C6H8NNaO5 (space group #46) / r2SCAN+rVV10 / Psp: 4.2 μC/cm2 / switching energy barrier ΔE (upper limit): 11.3 meV per atom / upper limit on the depth of the polar energy well: 11.3 meV per atom / upper limit of the intrinsic coercive field: 66.7 MV/cm / E_nonpolar − E_polar: 11.3 meV per atom
SrCa2Te3 (space group #71), hole-type charge carriers / r2SCAN+SOC / thermoelectric power at room temperature and a carrier density of 1e+18 cm⁻³: 453 μV/K / thermoelectric power at room temperature and a carrier density of 1e+19 cm⁻³: 260 μV/K / thermoelectric power at room temperature and a carrier density of 1e+20 cm⁻³: 97 μV/K / thermoelectric power at room temperature and a carrier density of 1e+21 cm⁻³: 26 μV/K
YAgSeS (space group #4), electron transport / r2SCAN+SOC / thermoelectric power at 900 K and a carrier density of 1e+18 cm⁻³: -595 μV/K / thermoelectric power at 900 K and a carrier density of 1e+19 cm⁻³: -400 μV/K / thermoelectric power at 900 K and a carrier density of 1e+20 cm⁻³: -230 μV/K / thermoelectric power at 900 K and a carrier density of 1e+21 cm⁻³: -136 μV/K
KBi(SO4)Cl2 (space group #19) / r²SCAN / maximum longitudinal piezoelectric stress coefficient: 0.10 C/m² / maximum longitudinal piezoelectric strain coefficient: 4.5 pC/N / maximum shear piezoelectric coefficient d: 16.0 pC/N / magnitude of the hydrostatic piezoelectric strain constant: 0.0 pC/N / longitudinal piezoelectric g constant maximised over direction: 43.9 mV m/N / (k_t²)_max: 0.3 %
AlSiSe3 (space group #162) / r2SCAN+rVV10 / cell volume per atom: 22.8 Å^3/atom
RbAsO2 (space group #57), at 300 K / r²SCAN / median vg of heat-carrying phonons along the κ_max direction: 2.4 km s⁻¹ / median heat-carrier lifetime in the most thermally conductive direction: 3.6 ps
LaTaO4 (space group #36), hole-type charge carriers / HSE06+SOC / thermoelectric power at 600 K and a carrier density of 1e+18 cm⁻³: 801 μV/K / thermoelectric power at 600 K and a carrier density of 1e+19 cm⁻³: 603 μV/K / thermoelectric power at 600 K and a carrier density of 1e+20 cm⁻³: 405 μV/K / thermoelectric power at 600 K and a carrier density of 1e+21 cm⁻³: 208 μV/K
AgZn2InS4 (space group #121) / r²SCAN / εs: 9.2
FePt3O8 (space group #186), at 300 K / r²SCAN / κL ∥ a (within one 100 nm grain): 11 W/mK / phonon thermal conductivity in the b direction inside one 100 nm grain: 11 W/mK / κL ∥ c (within one 100 nm grain): 3.5 W/mK
Y4O4Se3 (space group #38) / r²SCAN / effective longitudinal optical phonon frequency: 35 meV
CoSi3P3 (space group #4), hole-type charge carriers / r2SCAN+SOC (remark: The undoped crystal's own electrons and holes change the coefficient by 10 μV/K or more up to 10¹⁸ per cm³ at 900 K, and the second set's often at heavier doping and lower temperature too. Those values hang on the gap, and on giving electrons and holes the same relaxation time. r2SCAN usually makes a gap too narrow. HSE06 gives these bands a gap of 1.87 eV) / thermoelectric power at room temperature and a carrier density of 1e+18 cm⁻³: 654 μV/K / thermoelectric power at room temperature and a carrier density of 1e+19 cm⁻³: 456 μV/K / thermoelectric power at room temperature and a carrier density of 1e+20 cm⁻³: 264 μV/K / thermoelectric power at room temperature and a carrier density of 1e+21 cm⁻³: 95 μV/K
Ag6GeO4(SeO4) (space group #141), at 300 K / r²SCAN / κL ∥ a (within one 100 nm grain): 0.96 W/mK / phonon thermal conductivity in the b direction inside one 100 nm grain: 0.96 W/mK / κL ∥ c (within one 100 nm grain): 0.90 W/mK
YAG (Y3Al5O12) (space group Ia-3d), electrons / HSE06 / thermoelectric power at room temperature and a carrier density of 1e+18 cm⁻³: -496 μV/K / thermoelectric power at room temperature and a carrier density of 1e+19 cm⁻³: -300 μV/K / thermoelectric power at room temperature and a carrier density of 1e+20 cm⁻³: -127 μV/K / thermoelectric power at room temperature and a carrier density of 1e+21 cm⁻³: -28 μV/K
MnV(PO4)2F2 (space group P-1), at 300 K / r2SCAN+U / a-axis phonon thermal conductivity κph: 7.2 W/mK / b-axis lattice thermal conductivity: 6.7 W/mK / lattice thermal conductivity along [001]: 6.8 W/mK
Pt2CuAl (space group #123), electron transport / r2SCAN+SOC (remark: The undoped crystal's own electrons and holes change the coefficient by 10 μV/K or more up to 10²¹ per cm³ at 300 K, up to 10²¹ at 600 K and up to 10²¹ at 900 K, and the second set's often at heavier doping and lower temperature too. Those values, of which some even have their sign reversed, hang on the overlap, and on giving electrons and holes the same relaxation time) / thermoelectric power at 600 K and a carrier density of 1e+18 cm⁻³: 10 μV/K / thermoelectric power at 600 K and a carrier density of 1e+19 cm⁻³: 10 μV/K / thermoelectric power at 600 K and a carrier density of 1e+20 cm⁻³: 10 μV/K / thermoelectric power at 600 K and a carrier density of 1e+21 cm⁻³: 9 μV/K
Ag3Ga2AlSe6 (space group #82) / r²SCAN / high-frequency relative permittivity: 7.13 / ionic contribution to the dielectric constant: 2.68 / refractive index (RI): 2.67 / double refraction: 0.044 / electronic zero-frequency reflectivity R(0): 0.207 / electronic part of the polarisability (αel): 47.7 Å³ per formula unit